Simulation summary

[r2SCAN] Nb2Co3Ge [P63/mmc], (10-10) surface, 12.6 Å film: electron work function = 4.29 eV
[MACE-MPA-0 (machine-learned potential)] Pd3In [P63/mmc]: elastic modulus C44 = 37.96 GPa, Poisson's ratio νH in the Hill approximation = 0.349, longitudinal wave velocity of the polycrystalline aggregate = 4.175 km/s, shear sound speed (polycrystalline) = 2.010 km/s, elastic Debye temperature θD = 263.8 K
[HSE06] CaPdSn [P31m], Ag at the Pd position (Ag_Pd) (next to 6 Ca and 3 Sn), 1 out of 9: N(E) within ~0.4 eV of EF = 0.396 states/eV per atom
[r2SCAN] Ge10Si5C [P1], neutral Ge-site vacancy (V_Ge) (site 10 of 10), 32-atom supercell, elemental reference states: defect formation enthalpy ΔHf = 2.55 eV
[GAM] Sr2Ca2Zn3 [R-3m]: N(E) within ~0.4 eV of EF = 0.823 states/eV per atom
[HSE06] RuRh2Pd [R-3m], (11-20) surface, 9.4 Å slab: electron work function = 4.63 eV
[optB88-vdW] ordered In0.875Ga0.125As [P2], Ge at the As position (Ge_As) (site 4 of 4), 1 out of 16: energy of substitution = 1.03 eV
[HSE06] Ti5Te [Cmmm], neutral O interstitial (O_i), 36-atom supercell, Ti-rich conditions (remark: doubtful: it includes the strain energy of another functional's geometry): defect formation enthalpy ΔHf = -5.10 eV